First-principles data

We ran HISS on a cobalt dopant on a titanium site in anatase titanium dioxide in I41/amd, No. 141 (net spin moment: 3 μB for charge +2, 2 μB for charge +1, metastable defect configuration for charge +2) (remark: the same atoms are lower as another defect; the host also self-traps holes; such barriers missed their lab check, and real ones can be far lower) and found that its E_b,p (classical, CC diagram, q = +1 before capture) is 0.01 eV and its non-radiative hole-capture barrier by Marcus theory, starting from charge state +1 is 0.01 eV.